With LAK on r²SCAN geometries, we obtain for an O atom (bonded to 1 In, 1 Ga and 2 Zn; 3.23 Å from the defect) at interstitial H (charge -1; as a hydroxyl; nearest metals Ga at 2.4 Å, Ga at 2.5 Å, Zn at 2.8 Å, Ga at 2.9 Å and Ga at 3.1 Å) in InGaZnO₄ in the amorphous phase (remark: such values missed their lab check; a learned potential made the glass; metals trap two of the electrons, and in HSE06 such forms are almost never as stable as charge +1) a C_Q (e²qQ/h) of ¹⁷O of 1.99 MHz.
Calculations on AlHBr2 adsorbed on Al-terminated γ-TiAl(110) with detailed balance with unit sticking on RPBE//rev-vdW-DF2 (remark: the same calculation in rev-vdW-DF2 missed its lab check on binding energies) yield a log10(k_d/s⁻¹) for desorption at 200 °C of 2.6, a log10(k_d/s⁻¹) for desorption at 300 °C of 5.1 and a log10(k_d/s⁻¹) for desorption at 400 °C of 6.9.
With transition-state theory on rev-vdW-DF2//r²SCAN+rVV10, we obtain for the etch step (*O)SiF3 + CF2(g) → SiF3-CF2-*O (CF2 inserting into the Si-O back bond; once the site has reacted with 1 HF) on non-crystalline SiO₂ bearing 4.1 fluorine atoms per nm² (at a site with one Si that starts bonded to F at 1.56, F at 1.57, F at 1.57 and O at 1.61 Å, whose 1.61 Å bond breaks, 1.45 nm² cell) (remark: r2SCAN+rVV10 missed its lab check on barriers; one patch of a glass that a learned potential made; one site of one small amorphous model; the surface is metastable, as it has a lower form) a log base 10 of the number of barrier crossings per second per open site from the gas at 25 °C and 1 Torr of -6.8, a log base 10 of the number of barrier crossings per second per open site from the gas at 250 °C and 1 Torr of -3.8, a log base 10 of the number of barrier crossings per second per open site from the gas at 600 °C and 1 Torr of -2.1 and a base-10 logarithm of the first-order rate constant in s⁻¹ for reaction of the adsorbed reactant at 25 °C of 1.4.
Calculations on the etch step (*N)2SiF2 + HF(g) → (*N)SiF3 + *NH (HF breaking the Si-N back bond; once the site has reacted with 1 HF) on amorphous Si₃N₄ terminated with 4.3 F atoms and 4.3 NH groups per nm² (at the Si atom initially bonded to two F (1.58, 1.58 Å) and two N (1.72, 1.74 Å), 1.72 Å bond cleaved, 1.16 nm² surface cell) with r²SCAN+rVV10 (remark: its edge-sharing tetrahedra may be unusually reactive; one patch of a glass that a learned potential made; one site of one small amorphous model; the surface is metastable, as it has a lower form) yield a bond length d_Si–F in the product for the bond formed in the reaction of 1.57 Å and a bond length d_N–H in the product for the bond formed in the reaction of 1.01 Å.